{"compound": "TaNbPd6", "space_group": "Pmm2", "method": "r²SCAN", "states at the Fermi level [per eV per atom]": 0.51}
{"compound": "La2GeP", "space_group": "Cmcm", "method": "r2SCAN+rVV10", "unscreened plasma energy of free electrons [eV]": 2.26, "least unscreened plasma energy over polarisations [eV]": 1.72, "lowest plasmon [eV]": 13.13, "sunlight absorbed by an opaque piece [%]": 60, "daylight through a 10 nm film [%]": 37, "width of hyperbolic range [eV]": 0.00}